Simulation summary

| Compound | Space group | Case | Method | Remark | Result | observed |
|---|---|---|---|---|---|---|
| Cu3Ru2 | #139 | - | LDA | - | density of states within about 0.2 eV of the Fermi energy 0.982 states/eV per atom | - |
| HgRh2Nb | #139 | (001)-plane biaxial strain: -1% | GGA-PBEsol | - | density of states within about 0.2 eV of the Fermi energy 0.422 states/eV per atom; mean Fermi speed 5.787 10⁵ m/s; ΔE vs. the undeformed cell 2.435 meV atom⁻¹; mean in-plane stress σ∥ (positive = tensile) -2.448 GPa | - |
| Ga3ZrHf2 | #65 | (001)-plane biaxial strain: +1.5% | rMS-RPBEl | - | density of states within about 0.2 eV of the Fermi energy 0.695 states/eV per atom; ΔE vs. the undeformed cell 4.919 meV atom⁻¹; mean in-plane stress σ∥ (positive = tensile) 2.928 GPa | - |
| SnAu2Sc | #139 | - | TM | - | density of states within about 0.2 eV of the Fermi energy 0.368 states/eV per atom; mean Fermi speed 8.444 10⁵ m/s | - |
| BaAsF | Cmcm | - | HSE | doubtful | density of states within about 0.2 eV of the Fermi energy 0.157 states/eV per atom | - |
| Ga2Hg2Se3Te | #160 | cell parameters taken from In2Ga2Se3Te | LDA | - | density of states within about 0.2 eV of the Fermi energy 0.477 states/eV per atom | - |
| AlGa3N3As | #6 | (001)-plane biaxial strain: -2.4% | r²SCAN | - | density of states within about 0.2 eV of the Fermi energy 0.054 states/eV per atom; ΔE vs. the undeformed cell 14.29 meV atom⁻¹; mean in-plane stress σ∥ (positive = tensile) -7.030 GPa | - |
| Fe2CrCSn | #123 | uniaxial strain ∥ [001]: +3%, transverse dimensions constant | LDA | - | density of states within about 0.2 eV of the Fermi energy 0.865 states/eV per atom; DOS spin polarization near EF -44.09 %; largest local magnetic moment (spin contribution) 1.961 μB | - |
| rock-salt TiN | Fm-3m | +3.6% shear strain between [001] and [110] | AM05 | - | density of states within about 0.2 eV of the Fermi energy 0.403 states/eV per atom; mean Fermi speed 7.214 10⁵ m/s; Drude ħω_p (rms average over x, y and z) 7.869 eV; direction-averaged ρλ 5.941 10⁻¹⁶ Ω m²; ΔE vs. the undeformed cell 6.495 meV atom⁻¹; shear stress 6.062 GPa | unstrained TiN (Fm-3m): plasma energy 7 eV |
| Zn2WTi5 | #139 | - | LDA (VWN) | - | density of states within about 0.2 eV of the Fermi energy 1.400 states/eV per atom | - |
| Bi3AlIn2 | #8 | - | optB88-vdW | - | density of states within about 0.2 eV of the Fermi energy 0.457 states/eV per atom | - |
| CuHf5 | #123 | - | r²SCAN | - | density of states within about 0.2 eV of the Fermi energy 1.011 states/eV per atom | - |
| Sb3AlNAs3 | Cm | on the lattice of In3AlNAs3 | r²SCAN | - | density of states within about 0.2 eV of the Fermi energy 0.363 states/eV per atom | - |
| SnTi2SSe5 | #156 | - | LDA | - | density of states within about 0.2 eV of the Fermi energy 0.241 states/eV per atom | - |
| Sc3Se2S2 | #12 | (001)-plane biaxial strain: +3% | HISS+SOC | - | density of states within about 0.2 eV of the Fermi energy 0.231 states/eV per atom; ΔE vs. the undeformed cell 17.86 meV atom⁻¹; mean in-plane stress σ∥ (positive = tensile) 4.256 GPa | - |
| MgAgNiAl | F-43m | - | HISS | - | density of states within about 0.2 eV of the Fermi energy 0.262 states/eV per atom; mean Fermi speed 12.45 10⁵ m/s | - |